Pa2Pt(011) surface [Fmmm]; DFT (r2SCAN); surface energy: 1.73 J/m²
CaLaCrTiO6(112) surface [P2_1]; r2SCAN+U; surface energy: 1.43 J/m²
CaY4Hg2Te2(100) surface [Cmce]; r2SCAN+rVV10; surface energy: 0.65 J/m²
BeAl2SiN4(102) surface [I-42m]; DFT (r2SCAN); surface energy: 2.59 J/m²
ZrGe2O6(10-11) surface [P-31m]; r2SCAN+rVV10; surface energy: 1.48 J/m²
Ca2HgZnS4(101) surface [I-42m]; DFT (r2SCAN) (remark: may be polar); surface energy: 0.82 J/m²
Pd2InAs(100) surface [P2_1/c]; DFT (r2SCAN); surface energy: 1.00 J/m²
LiLaNdSbO6(-112) surface [P-1]; DFT (r2SCAN); surface energy: 1.17 J/m²
BaZn(BO3)F(0001) surface [P-6]; DFT (r2SCAN) (remark: may be polar); surface energy: 1.21 J/m²
LaZnGeH(10-11) surface [P3m1]; r2SCAN+rVV10 (remark: may be polar); surface energy: 1.42 J/m²
Y4IrTe(101) surface [Pnma]; DFT (r2SCAN); surface energy: 0.84 J/m²
HfZrO4(010) surface [P2_1/c]; DFT (r2SCAN); surface energy: 1.40 J/m²
Cu2CdSiSe4 [I-42m], (001) surface; r2SCAN+rVV10; surface energy: 0.44 J/m²
MgZnS2(112) surface [P-4m2]; DFT (r2SCAN); surface energy: 0.60 J/m²
ScGe3Te6(11-1) surface [P-1]; r2SCAN+rVV10; surface energy: 0.29 J/m²
half-Heusler CoMnTe(110) surface; DFT (r2SCAN); surface energy: 1.09 J/m²